{"formula": "Nb6Ni16Si7", "sg": "Fm-3m", "xc": "r2SCAN meta-GGA", "ratio of the second-greatest to the greatest of the three principal plasma energies": 1, "share of sunlight that a flat surface absorbs [%]": 42, "transmittance of daylight through a film 10 nm thick [%]": 18.5, "plasmonic quality −ε1/ε2 at 555 nm": 0.00, "reflectance at 555 nm [%]": 56, "contrast of the reflectance between polarisations at 555 nm [points]": 0}
{"formula": "C3La2N6", "sg": "C2/m", "xc": "r2SCAN meta-GGA", "bulk modulus [GPa]": 89}
{"formula": "SZr", "sg": "P4/nmm", "xc": "r2SCAN meta-GGA", "formation energy [eV/atom]": -1.66}
{"formula": "BiNaSe2", "sg": "R-3m", "xc": "r²SCAN+rVV10", "computed band gap [eV]": 1.46}
{"formula": "GaAlSb2", "sg": "R3m", "xc": "MPB, on r²SCAN with the gap of HSE06", "least pitch of two waveguides at 1550 nm [nm]": 969}
{"formula": "foordite Nb2O6Sn", "xc": "AMSET without the carriers' screening of phonons (r²SCAN's bands fitted to HSE06's, with spin-orbit coupling)", "mobility of holes at 900 K by AMSET [cm²/(V s)]": 2, "peak power factor with holes at 900 K by AMSET [μW/(cm K²)]": 1.9, "Seebeck coefficient with 10¹⁹ holes per cm³ at 900 K by AMSET [μV/K]": 447, "peak figure of merit with holes at 900 K for an assumed lattice": 0.16, "mobility of holes at 900 K by AMSET along the second-best axis [cm²/(V s)]": 1, "rate at which polar phonons scatter holes in the pure crystal at 900 K [per ps]": 712.7}
{"formula": "α-GaGeTe", "xc": "r²SCAN+rVV10", "shear modulus [GPa]": 23, "Young's modulus [GPa]": 56}
{"formula": "NiPdTe", "sg": "Pnma", "xc": "r²SCAN+rVV10", "shear modulus [GPa]": 44, "Young's modulus [GPa]": 119}